a-InGaZnO (In:Ga:Zn = 2:2:1), O atom (of a hydroxyl; neighbours In at 2.23 Å (which has 6 O), In at 2.25 Å (6 O); H at 0.986 Å; 0.99 Å from the defect) at interstitial H (charge -1; as a hydroxyl; nearest metals Ga at 2.3 Å, In at 2.6 Å, In at 2.7 Å, Ga at 2.7 Å and In at 2.9 Å) by LAK ΔSCF on r2SCAN geometries (remark: a learned potential made the glass; the structure isn't a minimum in HSE06; metals trap two of the electrons, and in HSE06 such forms are almost never as stable as charge +1; without the cell's charged background, about 0.2 eV higher per unit of positive charge) → E$_B$(O 1s) − ⟨E$_B$(O 1s, defect-free film)⟩ 0.23 eV
wurtzite aluminum nitride (space group No. 186), As substituting for N (AsN), charge state +2, 2 unpaired electrons, free-carrier scattering neglected, directionally averaged by HSE06 (partly with r2SCAN force constants) + T-matrix and Boltzmann transport (remark: the same calculation in r2SCAN missed its lab check on dopants that give free carriers; the defect's scattering is probably a little low; leaves out scattering by the defect's spin or reorientation; rough, as it's largely extrapolated to long waves; rough, as its electronic state depends on the k-points) → κ$_L$ at room temperature with 1 × 10²¹ defects/cm³ 21.2 W/m·K